Computed values

* monoclinic Ga2Ru8TaZr5 [#10]: PET-MAD-S 1.6 (machine-learned potential) (remark: doubtful) energy of mixing from Zr3Ru4Ga and Ta3Ru4Ga in the R-3m structure -24.13 meV/atom